Compound  Space group  System  Theory  Remark  Result  expt.
KLiZrF6  P312  -  r²SCAN+D3(BJ)-ATM  -  lowest optical phonon at the zone centre (negative if imaginary) 89.94 cm⁻¹; mean electronic relative permittivity 1.967; long-wavelength refractive index (mean over directions) 1.403; birefringence (extraordinary less ordinary index) -0.029  -
ZnHfS2O  Cc  -  MACE-MPA-0 (machine-learned potential)  -  shear modulus (Hill average) 35.35 GPa; Young's modulus (Hill average) 94.79 GPa; highest zone-centre vibration of the computed cell 635.8 cm⁻¹; Poisson's ratio (Hill average) 0.341; longitudinal speed of sound in a polycrystal 4.890 km/s; transverse speed of sound in a polycrystal 2.403 km/s  -
ordered HgPbAs0.5PSb0.5  C2  -  SCAN+rVV10  -  density of states within about 0.2 eV of the Fermi level 0.118 states/eV per atom  -
Cu2AgSbTe4  C2/m  -  r2SCAN meta-GGA  -  volume 25.6 Å³ per atom  -
La2OSeF2  R-3m  -  r²SCAN+rVV10  -  volume 18.3 Å³ per atom  -
AuGeSb  P213  -  PET-OMAD-S (machine-learned potential)  -  lowest optical phonon at the zone centre (negative if imaginary) 53.48 cm⁻¹  -
AlZnSn  P63mc  -  HSE06 hybrid DFT  -  density of states within about 0.2 eV of the Fermi level 0.281 states/eV per atom  -
CsAlSeS  Ama2  -  r2SCAN meta-GGA  -  volume 36.5 Å³ per atom  -
Na2TaBiO6  R3  -1.6% biaxial strain parallel to (0001)  PET-OMat-S (machine-learned potential)  -  volume 12.7 Å³ per atom  -
CoPt2Pd  P-1  -  DFT (PBEsol)  -  density of states within about 0.4 eV of the Fermi level 1.287 states/eV per atom; spin polarisation near the Fermi level -49.35 %; highest zone-centre vibration of the computed cell 244.6 cm⁻¹; largest spin moment on one atom 2.036 μB  -
Sc2NbVO7  Cm  -  TPSS  -  largest spin moment on one atom 1.615 μB  -
ordered CdS0.8Te0.2  P3m1  -  TM  doubtful: the gap is so narrow that the bands may be crossed or inverted  theoretical band gap 0.02 eV  CdS0.8Te0.2 (alloy, wurtzite, P63mc): optical gap = 2.0 eV (film, direct allowed transition, optical transmission)